First-principles data

* normal As–As bond in the vicinity of the In₀.₅Ga₀.₅As(001)/Al₂O₃ interface (In₀.₅Ga₀.₅As with As termination), 1.2 Å into the In0.5Ga0.5As from interface 1, the upper As-terminated (001) face of In0.5Ga0.5As against Al2O3, total charge 0, reaction: among the atoms of As-As + NH3, a step that breaks As-Al, O-Al and N-H and forms As-H: r2SCAN (remark: one path at one site in one model; the reactants have a lower arrangement; the products have a lower arrangement; not checked against measurements) reaction energy (final less initial state) 0.14 eV
* non-crystalline In–Ga–Zn oxide with [In]:[Ga]:[Zn] = 4:1:1, O atom (bonded to 1 In and 2 Ga at 1.80 to 2.08 Å), defect-free, quenched sample 6: LAK on r²SCAN geometries (remark: such values missed their lab check; a learned potential made the glass) quadrupole coupling C_Q of ¹⁷O 5.02 MHz
* NiSi₂ (nickel disilicide) (space group Fm3̄m), point defect Pd_Si: optB86b-vdW on r²SCAN geometries (remark: not checked against measurements; may not be converged with the cell's size) solution energy (against bulk Pd and bulk Si) -0.88 eV
* cubic scandium oxide (space group Ia3̄), point defect Mnᵢ: DD-RSH-CAM (remark: this charge state isn't settled) distance from the Mn atom to its nearest neighbour, O (charge +4) 1.89 Å, distance from the Mn atom to its nearest neighbour, O (charge +3) 1.92 Å, distance from the Mn atom to its nearest neighbour, O (charge +2) 2.12 Å, distance from the Mn atom to its nearest neighbour, O (charge +1) 2.15 Å, distance from the Mn atom to its nearest neighbour, O (charge 0) 2.18 Å, distance from the Mn atom to its nearest neighbour, O (charge -1) 1.94 Å
* hexagonal lanthanum oxide, (Y_La–Si_La) defect complex, charge +1: r2SCAN (remark: such values missed their lab check, which had only other elements) initial-state La 3d binding-energy shift from the perfect crystal (mean over 2 atoms 3.2 Å from the defect's centre) 0.25 eV, initial-state La 3d binding-energy shift from the perfect crystal (one atom 3.5 Å from the defect's centre) 0.28 eV, initial-state La 3d binding-energy shift from the perfect crystal (one atom 5.0 Å from the defect's centre) -0.08 eV, initial-state La 3d binding-energy shift from the perfect crystal (mean over 2 atoms 5.3 Å from the defect's centre) 0.31 eV
* gallium vacancy near the interface of Si₃N₄ with the two polar faces of Al₀.₂₅Ga₀.₇₅N, 3.2 Å into the Al0.25Ga0.75N from interface 1, the metal face, (0001), of Al0.25Ga0.75N against Si3N4, at a site bonded to 4 N: TASK (remark: one site in one model; the same calculation in HSE06 missed its lab check) transition level above valence band of Al0.25Ga0.75N (0/-1) 1.09 eV, transition level above valence band of Al0.25Ga0.75N (-1/-2) 1.41 eV, transition level above valence band of Al0.25Ga0.75N (-2/-3) 1.89 eV
* Ge(100)-(2×1) with every dimer capped by one OH and one H, the OH groups aligned on one side of the row, surface O atom (bonded to H and Ge, and to Zr of the adsorbate; 0.1 Å above the adsorbate-free surface's top heavy atom) beside the adsorbed product of the step O-H* + ZrCl4 → O-ZrCl3* + HCl, coverage 0.78 per nm²: HSE06 ΔSCF on r²SCAN+rVV10 geometries (remark: its lab check passed, but had no case like this; the product may have lower forms) core-level O 1s binding energy (from the vacuum level of the adsorbate-free surface, calibrated to one measured line) 536.97 eV
* dimerized Si₀.₅Ge₀.₅(100)-(2×1) with all dimer atoms singly capped by hydrogen, etch step (*GeH)(*Si)2Si(OH) + H2O(g) + H2O(g) → (*Si)2Si(OH)2 + *GeH2 + H2O(g) (H2O breaking the Si-Ge dimer bond, with a second H2O as the proton's relay), at the Si that starts bonded to O at 1.66, Si at 2.35, Si at 2.36 and Ge at 2.47 Å, whose 2.47 Å bond breaks, 1.22 nm² cell: RPBE//r²SCAN+rVV10 (remark: r2SCAN+rVV10 missed its lab check on barriers; one random arrangement of the alloy; the saddle may be that of another motion) activation barrier (from the adsorbed state) 1.40 eV, transition-state energy (relative to the separated reactants) 1.04 eV, reverse barrier (from the adsorbed products) 1.35 eV
* bimolecular gas-phase exchange CuCl + Ga(CH₃)₃ → Cu(CH₃) + Ga(CH₃)₂Cl: ωB97M-V//ωB97X-D3(BJ) (remark: not checked against measurements) reaction enthalpy at 298 K -3.5 kJ/mol, Gibbs energy of reaction at 100 °C and 1 bar -4.4 kJ/mol, Gibbs energy of reaction at 200 °C and 1 bar -5.0 kJ/mol, Gibbs energy of reaction at 300 °C and 1 bar -5.6 kJ/mol, Gibbs energy of reaction at 400 °C and 1 bar -6.1 kJ/mol
* atomic Si adsorbed on Si-terminated tetragonal WSi2(112) precovered with 14.5 Si per nm², 1.24 nm² cell: rev-vdW-DF2 (remark: the search may have missed a lower arrangement of the layer) net Bader charge on the adsorbate 0.24 e, work function change on adsorption -0.11 eV, highest harmonic wavenumber of the adsorbate 295 cm-1
* the aqueous cleavage of the Si-Si bond of Si(OH)3-SiH2F (a cluster model of silicon) by HF2⁻, 3 further explicit waters, etchant at 1 mol/L, associative path: DLPNO-CCSD(T)/CBS//B3LYP-D4 plus ωB97M-V/SMD solvation (remark: this method missed its lab check) Gibbs energy of the product complex relative to the separated reactants (25 °C) -116.3 kJ/mol
* otherwise bare IrO₂(110) surface with adsorbed acetylacetone enol, coverage 0.83 per nm², intact: rev-vdW-DF2 (remark: the thin slab distorts; at best metastable, as a reacted form is lower in r2SCAN+rVV10) shortest bond from adsorbate C to surface Ir 2.09 Å
* m-HfO₂(001) on a-SiO₂, Si atom (bonded to 4 O at 1.58 to 1.73 Å; 2.6 Å from the defect's centre; 0.7 Å into the amorphous SiO2 from the interface) at an O vacancy (charge +2; 1.9 Å into the amorphous SiO2 from the interface) in a stack: HSE06 (remark: one small model of the interface; includes a wider rearrangement of the stack) intrinsic-atomic-orbital (IAO) charge of Si (ground state) 1.75 e
* substrate-free HfO₂ film 6 cation layers thick, cut parallel to the (1̄11) plane of the monoclinic P21/c crystal, bare, doped with 2 Y for Hf and 1 O vacancy per 44 Å² cell, dopants in the outermost cation layer: r²SCAN+rVV10 (remark: not checked against measurements) solution energy (taking up bixbyite Y2O3 and giving off monoclinic HfO2) -0.417 eV per Y, change on doping in the vacuum-level step (face near the dopants minus far face) -1.14 eV
* GaF₃ in its bulk form (space group R-3c), etch reaction GaF3(s) + 2 Hdmae(g) → GaF(dmae)2(g) + 2 HF(g) (dmae = 2-dimethylaminoethoxide): HSE06-D3(BJ)//r²SCAN+rVV10 (remark: only r2SCAN+rVV10 has a lab check's verdict) overall reaction energy per atom removed 1.25 eV
* galena (lead sulfide), point defect Rh_Pb, in the growth that favours it most, with chemical potentials relative to the elements of -0.24 eV for Rh and -0.41 eV for Pb: r²SCAN+rVV10 with HSE06 band edges (remark: not checked against measurements) formation energy with Fermi level at valence band top (charge +1) 1.40 eV, formation energy with Fermi level at valence band top (charge 0) 2.01 eV, formation energy with Fermi level at valence band top (charge -1) 2.86 eV, formation energy with Fermi level at valence band top (charge -2) 3.44 eV, formation energy with Fermi level at valence band top (charge -3) 4.21 eV, formation energy with Fermi level in mid gap 1.80 eV
* SiH₃N(CH₃)₂ adsorbed on Si-terminated MnP-structured RhSi(011) (b < a < c) precovered with 10.1 F nm⁻², 1.58 nm² cell: optB88-vdW//rev-vdW-DF2 (remark: the same calculation in rev-vdW-DF2 missed its lab check on clean surfaces; the surface itself rearranges; the layer rearranges into a lower form than its reference; it may split as it lands; the layer has a lower arrangement that the search missed; may include a further rebuilding of the surface) adsorption energy (negative if bound) -1.06 eV
* wurtzite GaN (space group P63mc), Ca on Ga's site next to Zn on Ga's site, charge -1, spin 1/2, about Cs symmetry, nucleus: Zn with 4 N at 2.00 to 2.03 Å, part of the defect, 2.03 Å from the atom with the most spin: HSE06 (remark: the isotropic part lacks core polarization) isotropic ⁶⁷Zn hyperfine coupling a -22.3 MHz, axial ⁶⁷Zn hyperfine coupling b (A∥ = a + 2b) 2.77 MHz
* wet-chemical oxidation by aqueous ClO⁻ of the Si-Si bond of Si(OH)₂-Si on a Si(100)-like edge of a 10-atom Si cage cluster passivated with H, 3 further explicit waters, etchant at 1 mol/L, one-step oxidation: ωB97M-V/SMD//B3LYP-D4 (remark: this method missed its lab check; the change with temperature is unreliable; only the oxidant's O transfer was searched, and its Cl transfer may be much faster) Gibbs energy barrier at 80 °C (largest rise from the reactants or any minimum reached first) 44.0 kJ/mol, log10 of the Eyring rate per bond in s⁻¹ (80 °C, 1 mol/L of etchant) 6.4
* non-crystalline In–Ga–Zn oxide with [In]:[Ga]:[Zn] = 3:1:2, O atom (of a hydroxyl; neighbours Zn at 1.92 Å (which has 4 O), In at 2.18 Å (7 O), In at 2.57 Å (6 O); H at 0.993 Å; 0.99 Å from the defect) at an O vacancy holding two H (charge +2; as one H on metal and a hydroxyl; the missing O was bonded to 1 In and 2 Zn; nearest metals Zn at 1.9 Å, Zn at 2.0 Å, In at 2.1 Å, In at 3.3 Å and Ga at 3.4 Å): r2SCAN (remark: not checked against measurements; a learned potential made the glass; without the cell's charged background, about 0.2 eV higher per unit of positive charge; with the core hole its sign may differ) initial-state O 1s binding-energy shift (relative to its element's mean in the defect-free film) 0.63 eV, initial-state O 1s binding-energy shift (relative to the same atom without the defect) 1.02 eV
* β-Si₃N₄(0001) slab capped with 6.0 NH₂/nm² and 6.0 NH/nm², etch step (*N)SiF3 + H2S(g) → *NH + SiF3(SH)(g) (H2S breaking the last Si-N back bond; once the site has reacted with 2 HF; the site also has a dative bond), 1.50 nm² cell: transition-state theory on RPBE//r²SCAN+rVV10 (remark: r2SCAN+rVV10 missed its lab check on barriers; other bonds change too; the reference surface relaxed to a lower form) log10 of the rate of crossing the barrier in s⁻¹ (from the gas at 1 Torr, per free site, 25 °C) -23.0, log10 of the rate of crossing the barrier in s⁻¹ (from the gas at 1 Torr, per free site, 250 °C) -12.2, log10 of the rate of crossing the barrier in s⁻¹ (from the gas at 1 Torr, per free site, 600 °C) -6.3
* short-circuited Ru(0001)/Hf₀.₅Zr₀.₅O₂(111)/Ru(0001) capacitor with a polar Pca2_1 film, 6 cation planes thick, ordered alloy, hcp Ru strained to fit the film, abrupt single-domain model, polarization counted from cubic fluorite, with Sc in place of all the outermost cations and 1/2 O removed for each outermost cation at its top interface, polarized toward the top interface: TASK on r²SCAN+rVV10 geometries (remark: not checked against measurements) shift of the top interface's electron barrier from the stoichiometric interface's 0.10 eV
* H/Si(001)-(2×1) (fully covered apart from the reacting sites), band of the Ge-Si stretch of SiH3 bonded to Ge (mixed with the motion of the slab's own bonds; one mode per cell) at the reacting site after the step SiH3CH3(g) → SiH3* + CH3* (at the two atoms of one dimer (bare Si and bare Ge)), 2.4 nm² cell: PBEsol (remark: the product may have lower forms) mean length of the stretching bonds 2.375 Å
* amorphous In-Ga-Zn oxide (In:Ga:Zn = 1:4:1), O atom (bonded to 2 Ga and 1 Zn; 2.67 Å from the defect) at interstitial H (charge +1; as a hydroxyl; nearest metals Ga at 2.3 Å, Zn at 2.3 Å, Ga at 2.4 Å, Ga at 2.5 Å and In at 2.8 Å): LAK on r²SCAN geometries (remark: such values missed their lab check; a learned potential made the glass) quadrupole coupling C_Q of ¹⁷O 6.56 MHz